Calculated properties

r²SCAN gives an extra Sb atom in amorphous Ru80P20 (relaxed from the largest voids, mean over sites) (remark: not checked against measurements; a learned potential made the glass; other atoms move most in some hops) a solution energy at the easiest hop's saddle (against bulk Sb) of 2.47 eV.

r²SCAN predicts that Hf interstitial in a-Ru50Zr50 (relaxed from the largest voids, mean over sites) (remark: not checked against measurements; a learned potential made the glass; other atoms move most in some hops) has a solution energy at the easiest hop's saddle (against bulk Hf) of 1.05 eV.

PBEsol on r2SCAN geometries predicts that Sn interstitial in a-Ni50Zr50 (relaxed from the largest voids, mean over sites) (remark: not checked against measurements; a learned potential made the glass; some hops end in hardly any well) has a solution energy at the easiest hop's saddle (against bulk Sn) of 0.68 eV.

PBEsol on r2SCAN geometries gives Sn interstitial in a-W39Si23N38 (relaxed from the largest voids, mean over sites) (remark: the same calculation in r2SCAN missed its lab check; a learned potential made the glass; an estimate, as the glass settled further at some sites; other atoms move most in some hops; the glass settled further at some sites; single hops understate the barrier to diffusion) a solution energy at the easiest hop's saddle (against bulk Sn) of 3.11 eV.